Formula; Space group; Case; Functional; Remark; Nearest-neighbor Pt-N distance (charge state +3) [Å]
BN; F-43m; interstitial Pt; DD-RSH-CAM; this charge state isn't settled; 1.86